Simulation summary

Formula, Space group, Case, Theory, Remark, Result
NbRuRhCu, "Pmmm, orthorhombic", using the NbRuNiCu cell parameters, r2SCAN, -, D(E) averaged from about 0.2 eV below to about 0.2 eV above EF 0.862 states/eV per atom; average electron speed at the Fermi level 2.921 10⁵ m/s; polarization-averaged intraband plasma energy 4.661 eV; direction-averaged ρλ 8.888 10⁻¹⁶ Ω m²
Mo3Cu2Al3, P3m1, -, PET-OMat-S (machine-learned potential), -, E_f 0.04 eV atom⁻¹
CaHfSb, "P4/nmm, tetragonal", -, HSE12s, -, D(E) averaged from about 0.2 eV below to about 0.2 eV above EF 0.270 states/eV per atom
HfNbSiN, R3m, -, PBEsol, -, D(E) averaged from about 0.2 eV below to about 0.2 eV above EF 0.428 states/eV per atom; average electron speed at the Fermi level 4.367 10⁵ m/s; G_VRH 60.44 GPa; Hill Young's modulus EH 164.1 GPa; elastic stiffness coefficient c11 260.4 GPa; elastic stiffness coefficient c12 140.2 GPa
AlB4N5, "I-4, tetragonal", -, r2SCAN, -, mh* (harmonic average over directions) 0.579 m_0
ZnAlNO, Pmc21, -, HSE06, -, theoretical band gap 3.44 eV
ordered W0.5Mo0.5Si1.75Ge0.25, "I4mm, tetragonal", 4.5 GPa, r2SCAN, -, softest optical mode frequency at q = 0 (negative if unstable) 159.3 1/cm
BaPdCuGa, "R3m, rhombohedral", -, PBEsol, doubtful, "bare c-axis plasma frequency ωp,c 2.767 eV; product of resistivity and electron mean free path along the c direction 29.16 10⁻¹⁶ Ω m²"